Simulation summary

| Crystal | Symmetry | Method | Total magnetic moment per atom [μB per atom] |
|---|---|---|---|
| vacancy-ordered double perovskite cesium hafnium iodide | - | GGA-PBE | 0.0 |
| BrIrS | #59 | r2SCAN+rVV10 | 0.0 |
| AgBaSn | #194 | r²SCAN | 0.1 |
| CoCrO$_{7}$V | #1 | r2SCAN+U | 0.0 |